Calculated properties

lead tin selenide (Pb$_{2}$SnSe$_{3}$) in Cmmm, (100) facet, 9.1 Å thick layer by GGA-PBEsol => ionization energy 4.08 eV
scandium ruthenium phosphide (Sc$_{6}$RuP$_{2}$) in P$\bar{6}$2m by r2SCAN+rVV10+SOC => calculated band gap 0.00 eV
RuPt5 in P4/mmm by GGA-PBEsol => lowest optical phonon at the zone centre (negative if imaginary) 54.40 cm⁻¹
magnesium zinc oxide (Mg$_{2}$ZnO$_{3}$) in C2/c by GAM => volume 9.9 Å³/atom